1. LiSbSe$_2$ in Pmmm: optB88-vdW (remark: doubtful: it includes the strain energy of another functional's geometry) total-energy difference E − E(ordered I41/amd) 47.83 meV atom⁻¹